Calculated properties

* K2NaCrH6 (space group Fm-3m), neutral Cr interstitial, 30-atom cell: DFT (r2SCAN) greatest distance moved by any host atom 0.643 angstrom
* MgScZr2(1 1 0) surface (space group P4mm), 11.1 Å slab: DFT (LDA) average DOS within approximately ±0.2 eV of the Fermi level 1.580 states/eV per atom